an adlayer of atomic H on Al-terminated Al3Ta(110), 1.4 nm² cell; rev-vdW-DF2 (remark: the surface itself rearranges); work function (15.1 per nm²): 4.30 eV; mean Bader charge per adsorbate (15.1 per nm²): -0.73 e; work function (17.2 per nm²): 4.42 eV; mean Bader charge per adsorbate (17.2 per nm²): -0.73 e; work function (23.7 per nm²): 4.66 eV; mean Bader charge per adsorbate (23.7 per nm²): -0.72 e
bare Ir(111), etch step O3(g) → O (on 1 Ir) + O2 (on 2 Ir) (O3 breaking its O-O bond), 1.02 nm² cell; RPBE//r2SCAN+rVV10 (remark: not checked against measurements; its electronic state is in doubt); reaction energy (from the separated reactants to the product): -2.63 eV
hydroxylated monoclinic ZrO2(-111) with 4.5 bridging OH nm⁻², reaction Ru(dmbd)(CO)3 → RuC9H10O3* (in which its C bonds to the surface's O; Ru(dmbd)(CO)3 = tricarbonyl(2,3-dimethylbutadiene)ruthenium), 1.33 nm² cell; r2SCAN+rVV10 (remark: this method missed its lab check on barriers); activation barrier (from the adsorbed state): 0.86 eV; transition-state energy (relative to the separated reactants): -0.08 eV
a-InGaZnO (In:Ga:Zn = 2:1:2), O atom (bonded to 3 Zn; 3.18 Å from the defect) at interstitial H (charge -1; as H on metal; nearest metals In at 1.9 Å, In at 2.0 Å, Zn at 3.1 Å, Zn at 3.2 Å and In at 3.3 Å); HSE06 on r2SCAN geometries (remark: such values missed their lab check; a learned potential made the glass; the structure isn't a minimum in HSE06; usually not the lowest form at this charge); quadrupole coupling C_Q of ¹⁷O: 3.14 MHz
monoclinic IGZO in P2/m, #10, Rh on the Ga site (RhGa), Ga and Zn ordered in rows, charge +1, spin 1/2, about Cs symmetry, nucleus: O with 1 Ga at 1.89 Å, 1 Rh at 1.93 Å and 1 Zn at 2.06 Å, 1.93 Å from the atom with the most spin, mean of 2 alike; HSE; principal ¹⁷O hyperfine value (smallest in size): -25.7 MHz; principal ¹⁷O hyperfine value (middle in size): -30.0 MHz; principal ¹⁷O hyperfine value (largest in size): -79.3 MHz; core-polarization part of the isotropic ¹⁷O hyperfine coupling: 11.8 MHz
Cr(CO)6 in the solid state, molecular crystal, space group Pnma, 4 formula units per primitive cell; r2SCAN-D4//rev-vdW-DF2 (remark: the same calculation in rev-vdW-DF2 missed its lab check on differences between like compounds); static sublimation energy (no vibrations): 76.2 kJ/mol; sublimation enthalpy at 298 K: 71.4 kJ/mol; D4 dispersion part of the static sublimation energy: 42.3 kJ/mol
a-InGaO (In:Ga = 1:5), In atom (neighbours O at 2.08, 2.10, 2.15, 2.23 and 2.25 Å; nearest metal Ga at 3.08 Å; 3.14 Å from the defect) at interstitial H (charge 0; as H on metal; nearest metals Ga at 2.2 Å, Ga at 2.9 Å, In at 3.1 Å, Ga at 3.3 Å and Ga at 3.3 Å); LAK on r2SCAN geometries (remark: a learned potential made the glass; the structure isn't a minimum in HSE06; the isotropic part lacks core polarization; this form is never the stable one in HSE06); isotropic ¹¹⁵In hyperfine coupling: -23.1 MHz; principal ¹¹⁵In hyperfine value (smallest in size): -22.3 MHz; principal ¹¹⁵In hyperfine value (middle in size): -23.0 MHz; principal ¹¹⁵In hyperfine value (largest in size): -23.9 MHz
epsilon-titanium hydride in I4/mmm, #139, r2SCAN structure; GGA-PBEsol; product ρλ of resistivity and mean free path (constant mean free path, along a): 15.1 ×10⁻¹⁶ Ω m²; product ρλ of resistivity and mean free path (constant mean free path, along c): 13.8 ×10⁻¹⁶ Ω m²; product ρλ of resistivity and mean free path (constant mean free path, from the conductivity's mean over directions): 14.7 ×10⁻¹⁶ Ω m²